Simulation summary

Within r2SCAN+rVV10, Rb2CdPuS4 (space group P2/m) is found to have an energy above the ground-state hull of 26 meV per atom, an E<sub>coh</sub> of 3.82 eV per atom, a D<sub>calc</sub> of 5.13 g/cm^3 and a formation energy with SOC of -1.458 eV per atom.
Within r2SCAN+rVV10, C<sub>10</sub>H<sub>16</sub>BrN<sub>3</sub> (space group Cc, No. 9) is found to have an energy above the ground-state hull of 100 meV per atom, an E<sub>coh</sub> of 4.53 eV per atom and a D<sub>calc</sub> of 1.48 g/cm^3.